Computed values

According to HSE06 hybrid DFT, Ru on Al's site in Al7BN8 (Cm) (an ordered alloy, on the 4b site with 4 N neighbours at a mean 1.90 Å) has a distance from the Ru atom to its nearest neighbour, N (charge 0) of 1.97 Å, a displacement of the Ru atom from the lattice site (charge 0) of 0.25 Å, a distance from the Ru atom to its nearest neighbour, N (charge -1) of 2.09 Å, a displacement of the Ru atom from the lattice site (charge -1) of 0.32 Å, a distance from the Ru atom to its nearest neighbour, N (charge -2) of 2.08 Å and a displacement of the Ru atom from the lattice site (charge -2) of 0.47 Å.
At the ωB97M-V/SMD//B3LYP-D4 level, the acid-assisted hydrolytic rupture of the Si–Br bond in Si(SiH<sub>3</sub>)<sub>3</sub>–Br (a cluster mimicking halogen-etched silicon) by the H<sub>3</sub>O⁺ ion in aqueous media (associative pathway, 4 additional explicit waters, etchant concentration 1 mol/L) (remark: this method missed its lab check; no saddle was found, so a constrained structure stands in for it; probably too high, as the hydronium must stay beside the bond) shows an electronic energy of the first transition state relative to the separated reactants (Si-O forms) of -17.8 kJ/mol.
At the r2SCAN+rVV10 level, CO on an otherwise clean Au(111) surface (molecularly adsorbed at 0.86 per nm²) (remark: the real surface's reconstruction is left out) shows a net Bader charge on the adsorbate of 0.02 e and a work function change on adsorption of -0.22 eV.
According to PW6B95-D3(BJ)//ωB97X-D3(BJ), the gas-phase ligand exchange Ir(Me-amd)(CO)2 + SiH3N(CH3)2 → Ir(N(CH3)2)(CO)2 + SiH3N(C(CH3)(NCH3))(CH3) (Me-amd: N,N'-dimethylacetamidinate) (remark: not checked against measurements; a far lower saddle may exist) has a transition-state enthalpy at 298 K (relative to the separated reactants, singlet path, step 2 of 2) of 67.7 kJ/mol.